Computed values

DFT-PBEsol run on magnesium telluride (F-43m, cubic), uniaxial [111] strain of -1.5% finished: median energy of the optical transitions = 4.863 eV, energy relative to the unstrained cell = 1.078 meV/atom, uniaxial stress, positive in tension = -0.628 GPa
HSE06+BSE run on indium monosulfide (Pnnm, orthorhombic), sheared by +3.38% between the [010] and [100] axes finished: median energy of the optical transitions = 4.035 eV